Computed values

We ran HSE06 on La on Zr's site next to Sc on Zr's site in monoclinic ZrO2 (P21/c) (charge -1, spin 1/2, about C1 symmetry, nucleus: Zr with 7 O at 2.06 to 2.23 Å, 3.11 Å from the atom with the most spin) (remark: this charge is never the stable one; the isotropic part is numerically unsure by about 3 MHz; the isotropic part lacks core polarization) and found that its a_iso(⁹¹Zr) is 5.12 MHz.